| Compound | Symmetry | Case | Theory | Remark | Surface energy [J/m²] |
|---|---|---|---|---|---|
| Pt2ZrAl (10-13) surface | P63/mmc, No. 194 | - | r2SCAN | - | 1.95 |
| lanthanum metaborate (LaB3O6) | R-3c, No. 167 | (10-14)-oriented surface | r2SCAN+rVV10 | - | 0.35 |
| fluorite-type cobalt disilicide (110) surface | Fm-3m, No. 225 | non-spin-polarized | r2SCAN | - | 1.96 |
| AgGa(CO3)2 | R-3 | (01-12) surface | r2SCAN+rVV10 | - | 0.77 |
| CaBe2As2 (101) surface | Pnma, No. 62 | - | r2SCAN+rVV10 | - | 0.93 |
| Aurivillius-phase SBT (011) surface | Cmc21, No. 36 | - | r2SCAN | - | 1.09 |
| Ba2YBiO6 | R-3 | (11-20) surface | r2SCAN | - | 1.16 |
| Y5GaS4 | I4/m | (001) surface | r2SCAN | - | 0.75 |
| Mg15BeSnSi15As24P8 (102) surface | P1, No. 1 | - | r2SCAN | may be polar | 0.80 |
| tungsten disilicide (WSi2) | Cccm, No. 66 | (011)-oriented surface | r2SCAN | - | 2.12 |
| YNi4Sn | F-43m | (100) surface, no spin | r2SCAN | - | 1.57 |
| TiRhSi (110) surface | Pnma, No. 62 | - | r2SCAN | - | 2.41 |
| YScS3 (001) surface | Pnma, No. 62 | - | r2SCAN+rVV10 | - | 1.02 |
| La2PbSb3Se2 | C2/m | (001) surface | r2SCAN+rVV10 | - | 0.28 |
| HfPdGe | F-43m | (210) surface | r2SCAN | may be polar | 2.06 |
| Zr2PO2 (01-11) surface | P-3m1, No. 164 | - | r2SCAN | - | 0.68 |
| HfIr (010) surface | Cmcm, No. 63 | - | r2SCAN | - | 1.73 |
| Cd3GeAs2S2 (114) surface | P-4m2, No. 115 | - | r2SCAN | - | 0.44 |
| Ca8Ga12O25(O2) | Amm2, No. 38 | (131)-oriented surface | r2SCAN | - | 1.15 |
| ZrPt5Al (71-1) surface | C2/m, No. 12 | - | PBEsol | - | 1.95 |
| ε-dititanium nitride (110) surface | - | - | r2SCAN | - | 2.52 |
| GaRe2O6 | P-31m | (10-11) surface | r2SCAN | - | 0.81 |
| Ta3Co2Sb2 (001) surface | I4/mmm, No. 139 | - | r2SCAN | - | 0.05 |
| Ru2GaP (102) surface | P21, No. 4 | - | r2SCAN+rVV10 | - | 2.05 |
| GdBi7MnGe7Te20 (11-2) surface | Cm, No. 8 | - | r2SCAN+rVV10 | - | 0.37 |
| K3Cu3As2S6 (10-14) surface | R32, No. 155 | - | r2SCAN | perhaps lowered by a distortion | 0.06 |
| Zn2Sn3Ta2O13 (101) surface | P-1, No. 2 | - | r2SCAN | - | 1.29 |
| BiW2S4Cl3 (10-12) surface | P312, No. 149 | - | r2SCAN | may be polar | 0.50 |
| tantalum monoboride (TaB) | Cmcm, No. 63 | (041)-oriented surface | r2SCAN | - | 3.65 |
| CdSiN2 (110) surface | Pna21, No. 33 | - | r2SCAN+rVV10 | may be polar | 2.16 |
| Cs2Pt3Ge3 | Cmcm | (001) surface | r2SCAN | - | 0.20 |
| YScRu2 (110) surface | Fm-3m, No. 225 | - | r2SCAN | - | 1.82 |